First-principles data

crystal	space group	case	method	remark	result
TiSiO4	Cmmm	+3% biaxial strain in the (001) plane, other dimensions held	GGA-PBE	-	computed band gap 1.2 eV
BaLa₂Cu₂O₆	#139	-	GGA-PBEsol	-	volume 14 Å³/atom
Si3GeO8	R-3	+3% biaxial strain in the (0001) plane	r²SCAN	-	computed band gap 2.6 eV
ErCuNiSi2	I-4m2	-	GGA-PBE	-	volume 15 Å³/atom
1T-RhTe2	P-3m1	-	LDA	-	density of states within about 0.2 eV of the Fermi level 0.543 states/eV per atom; mean Fermi velocity 6.501 10⁵ m/s
Ti₂N₂O	#36	ε = +2% along [100], all other strain components zero	GGA-PBEsol	-	energy relative to the unstrained cell 3.577 meV/atom; uniaxial stress, positive in tension 3.799 GPa
BaHfO₂	#160	-	GGA-PBEsol	doubtful: it includes the strain energy of another functional's geometry	formation energy -2.3 eV/atom
TiMoAl₄	#13	-	GGA-PBEsol	-	volume 15 Å³/atom
RuCo₂Ni₃Si₃	#38	-	GGA-PBEsol	-	density 7.914 g/cm³; mean distance to the nearest neighbour 2.248 Å; lattice constant a 3.534 Å; lattice constant b 9.883 Å; lattice constant c 5.758 Å; mean distance from the Co site to its 15 nearest neighbours 2.684 Å
K₂CdSe₂O₆	#166	-	GGA-PBEsol	-	static dielectric constant 10
Ca₂Pd₂Ge	#43	-0.5% biaxial strain parallel to (100)	GGA-PBEsol	-	volume 21 Å³/atom
Ag₂InSn	#65	+2% biaxial strain in (010), no Poisson relaxation	r²SCAN	-	mean distance to the nearest neighbour 3.125 Å; shortest distance from Sn to its first shell of neighbours 3.125 Å; longest distance from Sn to its first shell of neighbours 3.218 Å